Computed values

gas-phase reaction GeCpCl3 → GeCpCl2 + Cl by a collision-limit estimate on ωB97M(2)//PBE0-D3(BJ) (remark: not checked against measurements) -> log10 of the upper-bound first-order rate constant (s⁻¹) in the high-pressure limit at 200 °C -25.3, log10 of the upper-bound first-order rate constant (s⁻¹) in the high-pressure limit at 300 °C -17.9, log10 of the upper-bound first-order rate constant (s⁻¹) in the high-pressure limit at 400 °C -12.6
SiI2 adsorbed on Si-terminated C49-TiSi2(021) (axes a < c < b) by RPBE//rev-vdW-DF2 (remark: the same calculation in rev-vdW-DF2 missed its lab check on binding energies; an adsorbate has partly split; some starts fell apart, so it may be short-lived) -> Gibbs adsorption energy within the harmonic approximation at 200 °C and 10 Pa 0.05 eV, Gibbs adsorption energy within the harmonic approximation at 300 °C and 10 Pa 0.32 eV, Gibbs adsorption energy within the harmonic approximation at 400 °C and 10 Pa 0.58 eV
gas-phase dissociation ClNO2⁻ (much stretched) → ClNO⁻ (as loosely held pieces) + O by ωB97M-V//ωB97X-D3(BJ) (remark: not checked against measurements) -> dissociation energy (T = 0 K) 3.35 eV
gaseous SiMe3(CH2SiMe3) by PBE0-D3(BJ) -> central-atom-to-ligand Si-C distance 1.877 Å, IAO atomic charge at the Si center 1.19 e, net Bader charge on the Si center 2.85 e
adsorbed RuO4 on Ru(0001) with preadsorbed NH at 5.9 per nm², A = 1.02 nm² by rev-vdW-DF2 (remark: this method missed its lab check on clean surfaces; an adsorbed state may be short-lived) -> adsorption energy (negative values indicate binding) -4.07 eV
an extra N atom in amorphous TiSi, in one cell, at the highest saddle of the easiest endless path, with nearby atoms Si 1.77, Ti 2.00, Ti 2.04, Ti 2.16, Ti 2.34 Å away by r²SCAN (remark: a learned potential made the glass; no mode is imaginary here, as the unstable one also moves the host) -> vibrational frequency ν_min of N (lowest of 3 modes, fixed host) 210 cm^-1, second-highest of the three vibrational frequencies of N in the frozen host 480 cm^-1, N vib. freq. (highest of 3, fixed host) 657 cm^-1
SiMeCl3 adsorbed on bare Cu(111), intact molecule, surface coverage 1.14 nm^-2 by r2SCAN+rVV10 (remark: at best metastable, as a reacted form is lower in r2SCAN+rVV10) -> shortest bond length between an Cl atom of the adsorbate and an Cu atom of the surface 2.99 Å, largest Δd(Si-Cl) on adsorption 0.014 Å, largest Δd(Si-C) on adsorption -0.005 Å, largest Δd(C-H) on adsorption 0.005 Å
gas-phase dissociative ionization e⁻ + SnCl2(PMe3) → SnCl2⁺ + PMe3 + 2 e⁻ by ωB97M-V//ωB97X-D3(BJ) (remark: not checked against measurements) -> reaction threshold energy from thermochemistry at 0 K 11.01 eV
gas-phase dissociative electron attachment e⁻ + CuCp(PF3) → CuCp⁻ + PF3 by PBE0-D3(BJ)//ωB97X-D3(BJ) (remark: not checked against measurements; a structure keeps a stray imaginary mode) -> reaction threshold energy from thermochemistry at 0 K 1.07 eV
amorphous-phase InGaZnO4, O atom (bonded to 2 In and 1 Ga at 1.83 to 2.25 Å), defect-free, melt-quenched sample 3 by r²SCAN (remark: such values missed their lab check; a learned potential made the glass) -> ¹⁷O quadrupolar coupling constant C_Q 3.33 MHz, asymmetry ηQ of the quadrupole coupling tensor 0.66
MgAl2O4 spinel (space group Fd-3m, No. 227), B incorporated on the O sublattice by r2SCAN with HSE06 band edges (remark: an unsure finite-size correction) -> no-phonon line energy for hole trapping by the defect in charge state +2 3.76 eV, relaxation energy for hole capture in charge state +2 1.53 eV, average phonon energy for hole capture in charge state +2 86 meV, lower limit on the Huang–Rhys factor for hole capture by a center of charge +2 17.8, classical nonradiative hole-trapping barrier (defect charge +2 before capture) 0.81 eV, full width at half maximum of the emission band at 300 K for hole capture at charge +2 0.88 eV
dissociative attachment process e + GaOI → I + GaO⁻ in the gas phase by CCSD(T)//ωB97X-D3(BJ) (remark: not checked against measurements) -> reaction threshold energy from thermochemistry at 0 K -0.06 eV
1T-PtSe2 monolayer, free-standing, with adjacent upper-face and lower-face Se vacancies at minimum separation and one Co atom, activated state for permeation through the membrane by r2SCAN+rVV10 -> vertical distance from the sheet midplane 1.48 Å, Bader charge of Co 0.63 e, Hirshfeld moment on Co 2.14 Bohr magnetons, M_tot 3 Bohr magnetons, distance of closest approach between Co and Pt atoms 2.40 Å, distance of closest approach between Co and Se atoms 2.58 Å
otherwise clean (2×1)-Si(001) with a lone C atom right below the active site, reaction PH2* → PH* + H* (decomposition of an adsorbed fragment; the group's H moves to a surface Si atom that is three or more bonds from its site, and its P atom bonds to a surface Si atom that is two bonds from its site) at the two atoms of one dimer (Si-PH2 and Si-H), surface supercell of 2.36 nm² by r2SCAN+rVV10 -> H-Si bond length of the newly formed bond in the product 1.49 Å, P-Si bond length of the newly formed bond in the product 2.33 Å
LuGe2 (space group Cmcm, No. 63) by r2SCAN + spin-orbit coupling + Boltzmann transport (remark: the same calculation in r2SCAN missed its lab check) -> ρph along the a axis at 373 K 28.8 μΩ-cm, phonon-limited electrical resistivity along b at 373 K 60.1 μΩ-cm, electron-phonon resistivity at 373 K along [001] 21.3 μΩ-cm, direction-averaged phonon-limited resistivity at 373 K 30.5 μΩ-cm
a-Ta2O5 with an OH site density of 4.7 sites/nm², reaction O-H* + HfCp(NMe2)3 → O-Hf(C5H5)(NMe2)2* + HNMe2 (HfCp(NMe2)3 = (cyclopentadienyl)tris(dimethylamido)hafnium), supercell area of 1.27 nm² by optB88-vdW//r2SCAN+rVV10 (remark: not checked against measurements; one patch of a glass that a learned potential made; the slab has a lower form) -> reaction energy from the separated reactants to the adsorbed products -2.81 eV, E(separated products) − E(separated reactants) -1.82 eV, overall energy change from isolated reactants to isolated products (with annealing of the surface) -1.93 eV, energy of desorption of the volatile product 0.99 eV